DFT results

## N_Ti defect at a depth of 4.5 Å in Si-terminated C49-TiSi2(021), axes a < c < b, N relaxes off the site
BEEF-vdW on rescaled rev-vdW-DF2 geometries results
remark: the same calculation in rev-vdW-DF2 missed its lab check on pure metals; the real surface would probably be partly covered by its own adatoms
substitution energy E_sub with NH3 gas minus 3/2 H2 as the N reservoir and solid Ti as the Ti reservoir: 3.97 eV

## one bromine atom incorporated on the aluminum sublattice of Al3Sc at 2.5 Å below the Al/Sc-terminated (111) face
RPBE on rescaled rev-vdW-DF2 geometries results
remark: the same calculation in rev-vdW-DF2 missed its lab check on pure metals; metastable, as the impurity lies over 1 eV lower away from the site
E_f(Br_Al) vs. HBr(g) − 0.5 H2(g) and solid Al: 1.86 eV
segregation energy ΔE_seg referenced to a like site 4.9 Å beneath the surface (negative values favour this site): -0.34 eV

## Zn in place of one Cu atom 2.5 Å below the Cu(110) surface
r2SCAN+rVV10 on rescaled rev-vdW-DF2 geometries results
remark: the same calculation in rev-vdW-DF2 missed its lab check on pure metals
substitution energy of Zn for Cu relative to bulk Zn and bulk Cu: -0.28 eV
segregation energy ΔE_seg referenced to a like site 3.7 Å beneath the surface (negative values favour this site): -0.03 eV

## Si-terminated PtSi(011) surface with one Si atom at 1.9 Å depth replaced by Ga, axes chosen so that b < a < c
r2SCAN+rVV10 on rescaled rev-vdW-DF2 geometries results
remark: the same calculation in rev-vdW-DF2 missed its lab check on pure metals
substitution energy E_sub with GaH3 gas minus 3/2 H2 as the Ga reservoir and solid Si as the Si reservoir: -1.61 eV
segregation energy ΔE_seg referenced to a like site 5.1 Å beneath the surface (negative values favour this site): 0.27 eV

## amorphous Ta2N with one Ta atom replaced by Au, averaged over sites
RPBE on r2SCAN geometries results
remark: not checked against measurements; a learned potential made the glass
E_sub with μ_Au and μ_Ta set to the bulk elements: 2.08 eV

## Rh in place of one Ni atom 0.2 Å below the Al/Ni-terminated NiAl(110) surface
rev-vdW-DF2 results
remark: this method missed its lab check on pure metals
substitution energy of Rh for Ni relative to solid Rh and ferromagnetic bulk Ni: -0.71 eV
segregation energy ΔE_seg referenced to a like site 4.2 Å beneath the surface (negative values favour this site): -0.10 eV

## (100) face of iridium with one copper atom incorporated substitutionally in its first atomic layer
BEEF-vdW on rescaled rev-vdW-DF2 geometries results
remark: the same calculation in rev-vdW-DF2 missed its lab check on pure metals; the real surface reconstructs, unlike this one
substitution energy of Cu for Ir relative to bulk Cu and bulk Ir: -0.20 eV
segregation energy ΔE_seg referenced to a like site 3.8 Å beneath the surface (negative values favour this site): -0.70 eV

## substitutional Ti at a site 3.9 Å below the Pd(100) surface
r2SCAN+rVV10 on rescaled rev-vdW-DF2 geometries results
remark: the same calculation in rev-vdW-DF2 missed its lab check on pure metals
substitution energy of Ti for Pd relative to bulk Ti and bulk Pd: -3.50 eV

## substitutional Pt at the Rh site 4.3 Å below the Al/Rh-terminated RhAl(110) surface
r2SCAN+rVV10 on rescaled rev-vdW-DF2 geometries results
remark: the same calculation in rev-vdW-DF2 missed its lab check on pure metals
substitution energy of Pt for Rh relative to bulk Pt and bulk Rh: 0.31 eV

## B-substituted RuAl(110) (one Al replaced in the terminating Al/Ru plane)
rev-vdW-DF2 results
remark: this method missed its lab check on pure metals
substitution energy E_sub with BH3 gas minus 3/2 H2 as the B reservoir and solid Al as the Al reservoir: 0.41 eV
segregation energy ΔE_seg referenced to a like site 4.2 Å beneath the surface (negative values favour this site): -0.50 eV

## Mo3Si(110) slab containing one Si_Mo antisite defect 2.4 Å from its Si-terminated surface
rev-vdW-DF2 results
remark: this method missed its lab check on pure metals
substitution energy of Si for Mo relative to bulk Si and bulk Mo: 0.96 eV
segregation energy ΔE_seg referenced to a like site 4.1 Å beneath the surface (negative values favour this site): -0.10 eV

## (0001) face of titanium with one hafnium atom incorporated substitutionally in its first atomic layer
r2SCAN+rVV10 on rescaled rev-vdW-DF2 geometries results
remark: the same calculation in rev-vdW-DF2 missed its lab check on pure metals; magnetic, but relaxed without spin
substitution energy of Hf for Ti relative to bulk Hf and bulk Ti: -0.01 eV

## Al3Ti(110) slab containing one Al_Ti antisite defect 1.3 Å from its Al-terminated surface
r2SCAN+rVV10 on rescaled rev-vdW-DF2 geometries results
remark: the same calculation in rev-vdW-DF2 missed its lab check on pure metals
substitution energy of Al for Ti relative to bulk Al and bulk Ti: 1.86 eV
segregation energy ΔE_seg referenced to a like site 4.0 Å beneath the surface (negative values favour this site): 0.02 eV

## W in place of one N atom in the top plane of the N-terminated ε-TaN(10-11) surface, tungsten relaxes away from the ideal site
rev-vdW-DF2 results
remark: this method missed its lab check on pure metals
substitution energy (W taken from solid W, N returned to gaseous NH3 minus 3/2 H2): 4.65 eV

## Ti in place of one Rh atom 3.3 Å below the Si-terminated MnP-type RhSi(011) surface, axes b < a < c
rev-vdW-DF2 results
remark: this method missed its lab check on pure metals
substitution energy of Ti for Rh relative to bulk Ti and bulk Rh: 0.80 eV

## Ni in place of one Mo atom 2.3 Å below the stepped Mo(321) surface
rev-vdW-DF2 results
remark: this method missed its lab check on pure metals
substitutional defect formation energy E_f (μ_Ni from ferromagnetic bulk Ni, μ_Mo from bulk Mo): 0.94 eV
segregation energy ΔE_seg referenced to a like site 4.0 Å beneath the surface (negative values favour this site): 0.12 eV